Calculated properties

bare RuAl (110) substrate, surface Al atom (bonded to 6 Ru and 3 Al, and to Ru of the adsorbate; 0.1 Å above the adsorbate-free surface's top heavy atom) beside intact adsorbed Ru(EtCp)2, surface coverage 1.00 nm⁻² | r²SCAN+rVV10 (remark: partly dissociated, with a bond stretched by over 18%; at best metastable, as a reacted form is lower) | shortest Al-Ru bond distance 2.57 Å | maximum Al–Ru bond length 2.65 Å | Al-Al bond length (min) 2.96 Å | largest bonded Al–Al distance 2.99 Å | substrate–adsorbate bond distance d(Al–Ru) 2.71 Å